monoclinic BeCd2ZnSe4 (Pm, #6), +0.75% equibiaxial strain in (100) | PBE | unit-cell edge length a 6.796 angstrom | cell parameter along the b axis 4.119 angstrom | c lattice constant 7.140 angstrom | ρ 5.110 g/cm³ | average nearest-neighbor distance ⟨dNN⟩ 2.423 angstrom | shortest bond length from Cd to its first coordination sphere 2.613 angstrom
monoclinic Si3Ge3N8 (Pm, #6), +1% equibiaxial strain in (001) | PBE | calculated band-gap energy 2.94 eV